| compound | symmetry | functional | remark | result |
|---|---|---|---|---|
| SiI | P63/mmc | r2SCAN | - | hole effective mass in the heaviest direction 1.24 m0; separation ΔE between the top valence band and the next lower band at the hole band edge 0.00 eV; smallest vertical gap to the next band up among states near the conduction band edge 0.00 eV; minimum splitting between the top two valence bands near the VBM 0.00 eV; average in-plane electron effective mass (r2SCAN) 0.25 m0 |
| BaS3 | P-421m | r²SCAN+rVV10 | - | hole effective mass in the heaviest direction 1.60 m0; separation ΔE between the top valence band and the next lower band at the hole band edge 0.00 eV; smallest vertical gap to the next band up among states near the conduction band edge 0.08 eV; minimum splitting between the top two valence bands near the VBM 0.00 eV; energy separation between the CBM and the opposite-spin conduction band edge 0.00 eV; energy separation between the VBM and the opposite-spin valence band edge 0.00 eV |
| AuCrSe4 | P2/m, No. 10 | r2SCAN | - | hole effective mass in the heaviest direction 0.82 m0; separation ΔE between the top valence band and the next lower band at the hole band edge 0.68 eV; smallest vertical gap to the next band up among states near the conduction band edge 0.43 eV; minimum splitting between the top two valence bands near the VBM 0.53 eV |
| Sr4Ga5Al3O16 | P1 | r2SCAN | - | hole effective mass in the heaviest direction 39.97 m0; separation ΔE between the top valence band and the next lower band at the hole band edge 0.12 eV; smallest vertical gap to the next band up among states near the conduction band edge 2.03 eV; minimum splitting between the top two valence bands near the VBM 0.01 eV; energy separation between the CBM and the opposite-spin conduction band edge 0.00 eV; energy separation between the VBM and the opposite-spin valence band edge 0.00 eV |
| CsHg2I5 | I4/mcm, No. 140 | r²SCAN+rVV10 | - | hole effective mass in the heaviest direction 7.41 m0; separation ΔE between the top valence band and the next lower band at the hole band edge 0.00 eV; smallest vertical gap to the next band up among states near the conduction band edge 0.81 eV; minimum splitting between the top two valence bands near the VBM 0.00 eV |
| CsCuCl2 | Cmcm, No. 63 | r²SCAN+rVV10 | or more | hole effective mass in the heaviest direction 50 m0 |
| TlInCl2 | C2/m, No. 12 | r2SCAN | - | hole effective mass in the heaviest direction 2.11 m0; hole density-of-states effective mass 0.94 m0; separation ΔE between the top valence band and the next lower band at the hole band edge 1.12 eV; minimum splitting between the top two valence bands near the VBM 0.96 eV; hole effective mass averaged in the layer plane 0.34 m0 |
| Rb2AuSb | Cmcm | r²SCAN+rVV10 | - | hole effective mass in the heaviest direction 2.95 m0; separation ΔE between the top valence band and the next lower band at the hole band edge 0.94 eV; smallest vertical gap to the next band up among states near the conduction band edge 0.36 eV; minimum splitting between the top two valence bands near the VBM 0.50 eV |
| SnI2 | Pmmn, No. 59 | r2SCAN | - | hole effective mass in the heaviest direction 1.12 m0; separation ΔE between the top valence band and the next lower band at the hole band edge 0.10 eV; smallest vertical gap to the next band up among states near the conduction band edge 0.00 eV; minimum splitting between the top two valence bands near the VBM 0.00 eV; ⟨m_h*⟩ parallel to the layers (r²SCAN) 0.39 m0 |
| La3GeI5 | P2_1/m, No. 11 | a calculation of effective masses (r²SCAN on HSE06+D3's structure, without spin-orbit coupling) | or more | hole effective mass in the heaviest direction 50 m0 |
| LuSI | Pmmn, No. 59 | r2SCAN | - | hole effective mass in the heaviest direction 1.27 m0; hole density-of-states effective mass 0.73 m0; separation ΔE between the top valence band and the next lower band at the hole band edge 0.25 eV; minimum splitting between the top two valence bands near the VBM 0.19 eV |
| TlIn3I2Br2 | Pmm2, No. 25 | r²SCAN+rVV10 | - | hole effective mass in the heaviest direction 1.88 m0; separation ΔE between the top valence band and the next lower band at the hole band edge 0.22 eV; smallest vertical gap to the next band up among states near the conduction band edge 0.60 eV; minimum splitting between the top two valence bands near the VBM 0.18 eV; larger of the average electron and hole effective masses 0.37 m0 |